We ran HSE on Al on Ga's site with added F near the interface of amorphous HfO2 on amorphous InGaZnO4 (2.9 Å into the amorphous InGaZnO4 from interface 1) (remark: one site in one model; not checked against measurements) and found that its E_b(F) referenced to F interstitial 5.0 Å inside a-InGaZnO4, bound > 0, E_F = E_V of a-InGaZnO4 is 0.93 eV and its E_bind (> 0 if bound) relative to interstitial F 5.0 Å into amorphous InGaZnO4, E_F at mid-gap (a-InGaZnO4) is 0.45 eV.